2H-MoS2 (P63/mmc), F on S's site next to Nb on Mo's site, 2H polytype, at the measured lattice, charge 0, atom: Nb with 1 F at 2.22 Å and 5 S at 2.42 to 2.43 Å, part of the defect by r2SCAN ΔSCF (remark: such values missed their lab check, which had only other elements) -> Nb 3d core-level binding energy shift relative to substitutional Nb on the Mo site in charge state -1 0.78 eV, Nb 3d BE shift due to initial-state effects, relative to the Nb-on-Mo defect at q = -1 0.82 eV, Nb 3d XPS shift due to final-state effects (referenced to niobium substituting for molybdenum in the -1 charge state) -0.04 eV